{"compound": "non-crystalline In–Ga–Zn oxide with [In]:[Ga]:[Zn] = 1:1:4", "system": "Zn atom (bonded to 4 O; 3.80 Å from the defect) at an O vacancy (charge 0; the missing O was bonded to 4 Zn; nearest metals Zn at 1.7 Å, Zn at 1.9 Å, Zn at 1.9 Å, Zn at 3.0 Å and In at 3.4 Å)", "method": "LAK on r2SCAN geometries", "remark": "such values missed their lab check; a learned potential made the glass", "quadrupole coupling C_Q of ⁶⁷Zn [MHz]": -22.4}
{"compound": "amorphous In-Zn mixed oxide with a molar In-to-Zn ratio of 2:1", "system": "Zn atom (bonded to 4 O at 1.94 to 2.00 Å), melt-quench model no. 1, without defects", "method": "HSE06 on r2SCAN geometries", "remark": "such values missed their lab check; a learned potential made the glass; the sign means little, as η is near 1", "quadrupole coupling C_Q of ⁶⁷Zn [MHz]": -20.4}
{"compound": "low-density amorphous InGaZnO4 (5.24 g/cm³)", "system": "Zn atom (bonded to 4 O; 2.44 Å from the defect) at an O vacancy (charge +2; the missing O was bonded to 1 In, 1 Ga and 1 Zn; nearest metals Ga at 2.1 Å, In at 2.4 Å, Zn at 2.4 Å, Zn at 2.8 Å and In at 3.2 Å)", "method": "HSE06 on r2SCAN geometries", "remark": "such values missed their lab check; a learned potential made the glass", "quadrupole coupling C_Q of ⁶⁷Zn [MHz]": 37.9}
{"compound": "amorphous Ga-Zn mixed oxide with a molar Ga-to-Zn ratio of 1:1", "system": "Zn atom (bonded to 4 O; 2.11 Å from the defect) at an O vacancy holding one H (charge -1; as H on metal; the missing O was bonded to 2 Ga and 2 Zn; nearest metals Ga at 1.3 Å, Zn at 1.8 Å, Zn at 2.1 Å, Zn at 3.2 Å and Zn at 3.4 Å)", "method": "LAK on r2SCAN geometries", "remark": "such values missed their lab check; a learned potential made the glass; metals trap two of the electrons, and in HSE06 such forms are almost never as stable as charge +1", "quadrupole coupling C_Q of ⁶⁷Zn [MHz]": -16.8}
{"compound": "amorphous Ga-Zn oxide (Ga:Zn = 1:2)", "system": "Zn atom (bonded to 4 O; 3.39 Å from the defect) at an O vacancy holding one H (charge +1; as H on metal; the missing O was bonded to 2 Ga and 1 Zn; nearest metals Ga at 1.7 Å, Zn at 2.9 Å, Ga at 3.0 Å, Zn at 3.4 Å and Zn at 3.4 Å)", "method": "HSE06 on r2SCAN geometries", "remark": "such values missed their lab check; a learned potential made the glass", "quadrupole coupling C_Q of ⁶⁷Zn [MHz]": -42.6}
{"compound": "amorphous In-Zn mixed oxide with a molar In-to-Zn ratio of 1:1", "system": "Zn atom (bonded to 4 O; 3.46 Å from the defect) at an O vacancy (charge +2; the missing O was bonded to 2 In and 1 Zn; nearest metals In at 2.0 Å, In at 2.1 Å, Zn at 2.8 Å, Zn at 3.3 Å and Zn at 3.5 Å)", "method": "HSE06 on r2SCAN geometries", "remark": "such values missed their lab check; a learned potential made the glass", "quadrupole coupling C_Q of ⁶⁷Zn [MHz]": 28.4}
{"compound": "non-crystalline In–Ga–Zn oxide with [In]:[Ga]:[Zn] = 1:3:6", "system": "Zn atom (bonded to 4 O; 3.37 Å from the defect) at interstitial H (charge -1; as H on metal; nearest metals Ga at 1.6 Å, Zn at 1.9 Å, Zn at 2.6 Å, Ga at 2.7 Å and Ga at 3.1 Å)", "method": "LAK on r2SCAN geometries", "remark": "such values missed their lab check; a learned potential made the glass; usually not the lowest form at this charge", "quadrupole coupling C_Q of ⁶⁷Zn [MHz]": 36.6}
{"compound": "amorphous In-Zn oxide (In:Zn = 1:5)", "system": "Zn atom (bonded to 4 O; 3.75 Å from the defect) at interstitial H (charge -1; as H on metal; nearest metals Zn at 1.6 Å, In at 2.1 Å, Zn at 2.6 Å, Zn at 3.2 Å and Zn at 3.2 Å)", "method": "r²SCAN", "remark": "such values missed their lab check; a learned potential made the glass; usually not the lowest form at this charge", "quadrupole coupling C_Q of ⁶⁷Zn [MHz]": 25.2, "field-gradient asymmetry η": 0.71}
{"compound": "non-crystalline In–Ga–Zn oxide with [In]:[Ga]:[Zn] = 1:4:1", "system": "Zn atom (bonded to 4 O; 2.50 Å from the defect) at interstitial H (charge +1; as a hydroxyl; nearest metals Ga at 2.5 Å, Zn at 2.5 Å, In at 3.0 Å, Ga at 3.4 Å and In at 3.4 Å)", "method": "r²SCAN", "remark": "such values missed their lab check; a learned potential made the glass", "quadrupole coupling C_Q of ⁶⁷Zn [MHz]": 22.9, "field-gradient asymmetry η": 0.25}
{"compound": "amorphous In-Zn mixed oxide with a molar In-to-Zn ratio of 1:3", "system": "Zn atom (bonded to 4 O; 3.69 Å from the defect) at an O vacancy (charge +2; the missing O was bonded to 1 In and 3 Zn; nearest metals In at 2.1 Å, Zn at 2.3 Å, Zn at 2.7 Å, Zn at 3.1 Å and Zn at 3.2 Å)", "method": "r²SCAN", "remark": "such values missed their lab check; a learned potential made the glass", "quadrupole coupling C_Q of ⁶⁷Zn [MHz]": 24.2, "field-gradient asymmetry η": 0.17}
{"compound": "non-crystalline In–Ga–Zn oxide with [In]:[Ga]:[Zn] = 5:1:6", "system": "Zn atom (bonded to 4 O; 2.92 Å from the defect) at an O vacancy (charge 0; the missing O was bonded to 1 In, 1 Ga and 2 Zn; nearest metals Ga at 1.7 Å, In at 1.8 Å, Zn at 1.9 Å, Zn at 2.8 Å and Zn at 2.9 Å)", "method": "HSE06 on r2SCAN geometries", "remark": "such values missed their lab check; a learned potential made the glass", "quadrupole coupling C_Q of ⁶⁷Zn [MHz]": 23.0}
{"compound": "non-crystalline In–Ga–Zn oxide with [In]:[Ga]:[Zn] = 10:1:1", "system": "Zn atom (bonded to 4 O; 3.38 Å from the defect) at an O vacancy (charge +2; the missing O was bonded to 3 In; nearest metals In at 2.4 Å, In at 2.6 Å, In at 2.9 Å, In at 2.9 Å and Zn at 3.2 Å)", "method": "LAK on r2SCAN geometries", "remark": "such values missed their lab check; a learned potential made the glass", "quadrupole coupling C_Q of ⁶⁷Zn [MHz]": 36.7}